Calculated properties

Formula, Case, Theory, Remark, A_iso(¹H) [MHz], Principal value of A(¹H) with the smallest magnitude [MHz], Principal hyperfine parameter Aii of ¹H (second largest in magnitude) [MHz], ¹H hyperfine coupling tensor principal component (largest in magnitude) [MHz]
low-density amorphous structure of InGaZnO4 at 5.53 grams per cubic centimetre, "H atom (neighbours Zn at 1.64 Å (which has 2 O), In at 2.01 Å (4 O); nearest O at 2.74 and 2.80 Å) at an O vacancy holding one H (charge 0; as H on metal; the missing O was bonded to 1 In and 2 Zn; nearest metals Zn at 1.5 Å, Zn at 2.2 Å, In at 2.3 Å, Ga at 3.0 Å and Zn at 3.4 Å)", LAK on r²SCAN geometries, not checked against measurements; a learned potential made the glass; it may ionize in a larger cell; this form is never the stable one in HSE06, 125, 118, 120, 139